Calculated properties

Formula & Symmetry & Functional & CIELAB lightness L* & CIELAB a* & CIELAB b* (+ yellow, − blue) & C*_ab \\
\hline
Nb2VW8 & C2/m, no. 12 & r²SCAN & 80 & 2 & 2 & 3 \\